Calculated properties

| Compound | Symmetry | Case | Method | Remark | Result | observed |
|---|---|---|---|---|---|---|
| GeSn₂S₃Se₃ | #146 | - | HSE06+D3(BJ) | - | calculated smallest direct gap 1.638 eV | - |
| Zr₃AgZn₂ | #123 | - | hybrid DFT (HSE06) | without LO-TO splitting | top optical phonon 185 cm-1 | - |
| cinnabar (mercury(II) sulfide) | #154 | +1.5% uniaxial strain along [0001] | DFT (LDA) | - | calculated smallest direct gap 1.306 eV | unstrained HgS (P3121): band gap 2.1 eV (red form) |
| VGeAs | #107 | - | DFT (r2SCAN) | - | lowest optical phonon at the zone centre (negative if imaginary) 159.4 cm⁻¹ | - |
| BaCa3Te4 | P4/mmm | at 2 GPa | DFT (PBEsol) | without LO-TO splitting | top optical phonon 214 cm-1 | - |
| KNaLiVS₄ | #82 | - | SevenNet-l3i5 (machine-learned potential) | - | lowest optical phonon at the zone centre (negative if imaginary) 64.55 cm⁻¹ | - |
| Hg6S2TeSe3 | P1 | - | DFT (PBEsol) | - | shear modulus (Hill average) 14.09 GPa; Young's modulus (Hill average) 38.75 GPa; highest zone-centre vibration of the computed cell 258.6 cm⁻¹; energy of mixing from Hg3SSe2 and Hg3STe2 in the Cmc21 structure 3.067 meV/atom; Poisson's ratio (Hill average) 0.375; longitudinal speed of sound in a polycrystal 2.982 km/s | - |
| NaYAs₂O₇ | #5 | -1% uniaxial strain along [100] | DFT (PBEsol) | - | lowest optical phonon at the zone centre (negative if imaginary) 26.78 cm⁻¹; mean electronic relative permittivity 3.131; long-wavelength refractive index (mean over directions) 1.770 | - |
| SrCu₂Al₃ | #191 | - | r²SCAN+rVV10 | - | energy of formation -0.31 eV/atom | - |
| TiCoZn | #63 | - | MACE-MPA-0 (machine-learned potential) | - | bulk modulus 154 GPa | - |
| TaNbMo₂ | #123 | - | DFT (PBEsol) | - | density of states within about 0.2 eV of the Fermi level 0.594 states/eV per atom; mean Fermi velocity 7.393 10⁵ m/s; shear modulus (Hill average) 92.32 GPa; Young's modulus (Hill average) 245.8 GPa; elastic constant C11 413.8 GPa; elastic constant C12 158.2 GPa | - |
| LiAsCO | Cmcm | - | TM | - | hole mass (harmonic mean over directions) 0.726 m_e | - |
| Ba₃Si₅ | #189 | - | DFT (r2SCAN) | - | density 4.001 g/cm³; mean distance to the nearest neighbour 2.772 Å; lattice constant a 7.401 Å; lattice constant c 4.833 Å; mean distance from the Ba site to its 10 nearest neighbours 3.474 Å | - |
| Al₄BAs₃Sb₂ | #160 | - | r²SCAN+rVV10 | doubtful: it includes the strain energy of another functional's geometry | energy of formation -0.13 eV/atom | - |
| V₆CoSe₂ | #189 | - | MACE-MPA-0 (machine-learned potential) | - | energy of formation -0.24 eV/atom | - |
| ScZn₂Si | #123 | - | optB86b-vdW | - | density of states within about 0.2 eV of the Fermi level 0.274 states/eV per atom; mean Fermi velocity 8.363 10⁵ m/s | - |
| Ga₂AlBSb₄ | #121 | - | r²SCAN+SOC | doubtful: it includes the strain energy of another functional's geometry | energy of formation -0.04 eV/atom | - |
| silver sesquioxide | #43 | - | hybrid DFT (HSE06) | - | calculated smallest direct gap 2.126 eV | - |
| L12 VPd₃ | - | +2.25% uniaxial strain along [111], other dimensions held | WC | not the ground state | calculated band gap 0.00 eV | - |
| Al₅Si | #189 | - | rev-vdW-DF2 | - | energy of formation 0.11 eV/atom | - |
| VTi2SiC4 | P3m1 | -1.5% uniaxial strain along [11-20], other dimensions held | DFT (r2SCAN) | - | lowest optical phonon at the zone centre (negative if imaginary) 88.01 cm⁻¹ | - |
| Zn₃HgW₂O₈ | #1 | -1.2% uniaxial strain along [001] | PET-MAD-S 1.6 (machine-learned potential) | - | volume 14.0 Å³/atom | - |
| CaInGa2 | Cmcm | - | SevenNet-0 (machine-learned potential) | - | bulk modulus 40 GPa | - |
| InAlP₂ | #156 | +3% biaxial strain in the (0001) plane | N12 | - | energy relative to the unstrained cell 20.41 meV/atom; mean in-plane stress, positive in tension 4.746 GPa | - |
| Ge₃Sb₂SeTe₅ | #160 | - | r²SCAN+rVV10 | - | volume 28.7 Å³/atom | - |
| BaSrAg2S2Se | Cm | at 1 GPa | DFT (PBEsol) | - | volume 25.3 Å³/atom | - |
| Al₂W₅ | #166 | - | PET-OMAD-S (machine-learned potential) | - | shear modulus (Hill average) 66.35 GPa; Young's modulus (Hill average) 181.2 GPa; elastic constant C11 371.8 GPa; elastic constant C12 186.2 GPa; elastic constant C13 118.4 GPa; elastic constant C33 431.5 GPa | - |
| SrIn₂Se₄ | #97 | - | hybrid DFT (HSE06) | - | calculated smallest direct gap 2.697 eV | - |
| LiScNiSn | F-43m | - | mBEEF | - | mean electron mass 1.01 m_e | - |
| Pb₂BiSbSe₅ | #8 | - | DFT (r2SCAN) | - | energy of formation -0.45 eV/atom | - |
| Hg₃Se₂Te | #44 | - | Stillinger-Weber (force field) | - | shear modulus (Hill average) 16.92 GPa; Young's modulus (Hill average) 45.41 GPa; Poisson's ratio (Hill average) 0.342; longitudinal speed of sound in a polycrystal 2.931 km/s; transverse speed of sound in a polycrystal 1.435 km/s; elastic Debye temperature 154.6 K | - |
| Ga₃AlP₂Sb₂ | #160 | -1.2% uniaxial strain along [11-20] | DFT (r2SCAN) | without LO-TO splitting | top optical phonon 433 cm-1 | - |